Simulation summary

Compound	Space group	Method	Calculated E_gap [eV]
CdAlSbS	R3m, #160	HSE06	1.05